DFT results

crystal & space group & method & result \\
\hline
KAu(SO₄)₂ & C2/c, monoclinic & r2SCAN+rVV10 & density 4.42 g/cm³; energy above competing phases -42 meV/atom; cohesive energy 4.17 eV/atom \\
Sc₃CuSi₂ & Pnma, orthorhombic & r2SCAN+rVV10 & density 3.86 g/cm³; energy above competing phases 33 meV/atom; cohesive energy 5.11 eV/atom; states at Fermi level 0.58 per eV per atom \\
MnPt & P4/mmm & r2SCAN & density 14.13 g/cm³; energy above competing phases -172 meV/atom; cohesive energy 5.21 eV/atom; states at Fermi level 0.09 per eV per atom \\
matlockite-type NdOCl & - & HSE06 & density 5.82 g/cm³; energy above competing phases -166 meV/atom \\
InAlTe3 & Cc & r2SCAN & density 4.97 g/cm³; energy above competing phases 3 meV/atom; cohesive energy 3.07 eV/atom \\
SrSm₂O₄ & Fd3̄m, cubic & r2SCAN & density 6.00 g/cm³; energy above competing phases 37 meV/atom \\
Rb₂Zn₃O₄ & C2/c, monoclinic & r2SCAN & density 5.15 g/cm³; energy above competing phases -28 meV/atom; cohesive energy 3.48 eV/atom \\
Sn₅S₆ & C2/m, monoclinic & r2SCAN+rVV10 & density 4.88 g/cm³; energy above competing phases 91 meV/atom; cohesive energy 3.68 eV/atom; states at Fermi level 0.31 per eV per atom \\
Y₂CuSe & Cmcm, orthorhombic & r2SCAN & density 5.78 g/cm³; energy above competing phases 13 meV/atom; cohesive energy 4.81 eV/atom; states at Fermi level 0.52 per eV per atom \\
Ti4CNS2 & P-3m1 & r2SCAN & density 4.75 g/cm³; energy above competing phases 17 meV/atom; cohesive energy 6.23 eV/atom; states at Fermi level 0.42 per eV per atom \\
BaCuGa & P2₁3, cubic & r2SCAN & density 5.84 g/cm³; energy above competing phases -11 meV/atom; cohesive energy 3.26 eV/atom; states at Fermi level 0.24 per eV per atom \\
GaCrSe₃ & Pnma, orthorhombic & r2SCAN+rVV10 & density 5.06 g/cm³; energy above competing phases -18 meV/atom; cohesive energy 3.75 eV/atom \\